Simulation summary

bare Al(111) substrate, ordered monolayer of the sulfonic acid C12H26O3S (R-SO3H → RSO3* + ½ H2, R = dodecyl), packing density 3.63 molecules/nm², 1 per supercell | optB88-vdW on rev-vdW-DF2 geometries (remark: not checked against measurements; noisy by about 0.05 eV) | substrate work function before coating 4.23 eV